First-principles data

At the r2SCAN meta-GGA level, the Mo₅Ta₂ (112̄3) surface (No. 166) shows a work function of 4.09 eV.

At the r2SCAN meta-GGA level, the Pd₆Si (110) surface (No. 63) shows a work function of 4.74 eV.

At the r2SCAN+rVV10 level, the Rh₃LaGe₂ (202̄1) surface (No. 191) shows a work function of 4.05 eV.

According to r2SCAN meta-GGA, the (100) surface of ScNi2 (Fd-3m) (no spin) has a work function of 3.68 eV.

At the DFT-LDA level, the ScB₄ (001) surface (No. 127) shows a work function of 4.13 eV.

According to r2SCAN meta-GGA, the (010) surface of Hf3AlN (Cmcm) has a work function of 4.72 eV.

According to r2SCAN meta-GGA, the (100) surface of Mg2GeN2 (P42/mbc) has a work function of 4.19 eV.

According to r2SCAN meta-GGA, the (110) surface of NiSi (Pmmn) (no spin) has a work function of 4.77 eV. Measurements on NiSi (Pnma) find a work function of 4.82 eV.

At the r2SCAN meta-GGA level, the β-strontium disilicide (101) surface (No. 141) shows a work function of 2.28 eV.

At the r2SCAN meta-GGA level, the Rh₂La₃ (112̄0) surface (No. 148) shows a work function of 2.53 eV.

At the r2SCAN meta-GGA level, the (211) surface of BaMnO4 (Pnma) shows a work function of 5.48 eV.

According to r2SCAN meta-GGA, the (02-21) surface of Y3Cu2Al7 (R-3m) has a work function of 3.86 eV.